Calculated properties

monoclinic AgPS3 (space group C2/m) was studied in r²SCAN, where its vibrational free energy at 50 K equals 42 meV per atom, its vibrational free energy at 100 K equals 37 meV per atom, its vibrational free energy at 200 K equals 17 meV per atom, its vibrational free energy at 298 K equals -12 meV per atom, its vibrational free energy at 600 K equals -143 meV per atom and its vibrational free energy at 1000 K equals -373 meV per atom.
Within r²SCAN, orthorhombic SnMgCaO4 (space group Imma) is found to have a vibrational free energy at 50 K of 66 meV per atom, a vibrational free energy at 100 K of 64 meV per atom, a vibrational free energy at 200 K of 57 meV per atom, a vibrational free energy at 298 K of 42 meV per atom, a vibrational free energy at 600 K of -41 meV per atom and a vibrational free energy at 1000 K of -206 meV per atom.
rhombohedral HfSe2 (space group R-3m) was studied in r2SCAN+rVV10, where its vibrational free energy at 50 K equals 25 meV per atom, its vibrational free energy at 100 K equals 20 meV per atom, its vibrational free energy at 200 K equals -3 meV per atom, its vibrational free energy at 298 K equals -38 meV per atom, its vibrational free energy at 600 K equals -187 meV per atom and its vibrational free energy at 1000 K equals -444 meV per atom.
Within r²SCAN, tetragonal ULi4O5 (space group I4/m) is found to have a vibrational free energy at 50 K of 62 meV per atom, a vibrational free energy at 100 K of 61 meV per atom, a vibrational free energy at 200 K of 53 meV per atom, a vibrational free energy at 298 K of 37 meV per atom, a vibrational free energy at 600 K of -49 meV per atom and a vibrational free energy at 1000 K of -220 meV per atom.
Within r²SCAN, trigonal MgSiTeO6 (space group P-31c) is found to have a vibrational free energy at 50 K of 87 meV per atom, a vibrational free energy at 100 K of 87 meV per atom, a vibrational free energy at 200 K of 82 meV per atom, a vibrational free energy at 298 K of 71 meV per atom, a vibrational free energy at 600 K of 8 meV per atom and a vibrational free energy at 1000 K of -129 meV per atom.
Within r2SCAN+U, orthorhombic Fe2Sr3O5 (space group Immm) is found to have a vibrational free energy at 50 K of 48 meV per atom, a vibrational free energy at 100 K of 46 meV per atom, a vibrational free energy at 200 K of 34 meV per atom, a vibrational free energy at 298 K of 13 meV per atom, a vibrational free energy at 600 K of -92 meV per atom and a vibrational free energy at 1000 K of -289 meV per atom.
Within r2SCAN+rVV10, tetragonal MoCu2Se4 (space group P-42m) is found to have a vibrational free energy at 50 K of 30 meV per atom, a vibrational free energy at 100 K of 25 meV per atom, a vibrational free energy at 200 K of 4 meV per atom, a vibrational free energy at 298 K of -28 meV per atom, a vibrational free energy at 600 K of -168 meV per atom and a vibrational free energy at 1000 K of -414 meV per atom.
NiPSe3 (space group C2/m) was studied in r2SCAN+rVV10, where its vibrational free energy at 50 K equals 35 meV per atom, its vibrational free energy at 100 K equals 32 meV per atom, its vibrational free energy at 200 K equals 13 meV per atom, its vibrational free energy at 298 K equals -16 meV per atom, its vibrational free energy at 600 K equals -146 meV per atom and its vibrational free energy at 1000 K equals -377 meV per atom.